- Cs2BaZn2Se4 [C2/m]: SevenNet-0+D3(BJ) (machine-learned potential) formation enthalpy -1.2 eV/atom
- La2Pd2Tl [P4/mbm]: HSE06 hybrid DFT (remark: doubtful: it includes the strain energy of another functional's geometry) formation enthalpy -0.9 eV/atom
- MnFe2Ni [P4/mmm]: DFT (PBEsol) (remark: doubtful) formation enthalpy 0.0 eV/atom
- Ti2Rh2Co2ZnAl [P-4m2]: SevenNet-0 (machine-learned potential) formation enthalpy -0.7 eV/atom
- Ca2MgO3 [Immm]: DFT-LDA formation enthalpy -3.0 eV/atom
- AgCa2GaTe4 [I-42m]: DFT (PBEsol) formation enthalpy -0.7 eV/atom
- Ge2PbS3 [P-3m1]: PET-OMAD-S (machine-learned potential) formation enthalpy -0.4 eV/atom
- Sr2RuSnO6 [P4/mmm]: SevenNet-l3i5 (machine-learned potential) formation enthalpy -1.9 eV/atom
- NaLaTi2O6 [P4/mmm]: revTPSS (remark: doubtful: it includes the strain energy of another functional's geometry) formation enthalpy -3.1 eV/atom
- PbSrCrSnO6 [F-43m]: GAM formation enthalpy -1.6 eV/atom
- Sc2SeO5 [Aem2]: rVV10 formation enthalpy -2.6 eV/atom
- BeCdHgTe3 [Cm]: DFT-LDA (remark: doubtful: it includes the strain energy of another functional's geometry) formation enthalpy -0.2 eV/atom
- Y12TlSn3 [P4/mmm]: HSE06 hybrid DFT (remark: doubtful: it includes the strain energy of another functional's geometry) formation enthalpy -0.4 eV/atom
- Sc3ZnO [Cmcm]: DFT (PBEsol) formation enthalpy -1.4 eV/atom
- CdIrLi2 [I4/mmm]: LAK (remark: doubtful: it includes the strain energy of another functional's geometry) formation enthalpy -0.1 eV/atom
- InGa2NAs2 [Imm2]: MACE-MPA-0 (machine-learned potential) formation enthalpy -0.1 eV/atom
- MgIn2SiN4 [I-42m]: RPA@r²SCAN formation enthalpy -0.6 eV/atom
- Sc3Zn4Si4 [Immm]: PET-OMat-S (machine-learned potential) formation enthalpy -0.4 eV/atom
- VPdPt [Fddd]: r2SCAN meta-GGA formation enthalpy -0.5 eV/atom
- CaAuCdGe2 [I-4m2]: TM (remark: doubtful: it includes the strain energy of another functional's geometry) formation enthalpy -0.4 eV/atom
- NbMoInC [P-3m1]: SevenNet-l3i5 (machine-learned potential) formation enthalpy -0.2 eV/atom
- NaScBi2O6 [R3]: DFT-LDA (remark: doubtful: it includes the strain energy of another functional's geometry) formation enthalpy -2.0 eV/atom
- HfRh4Zn2Si [P4/mmm]: r2SCAN meta-GGA formation enthalpy -0.8 eV/atom
- FeSnPb2O6 [R-3], R-3 order with 100% unlike pairs: rVV10 (remark: doubtful) formation enthalpy -1.4 eV/atom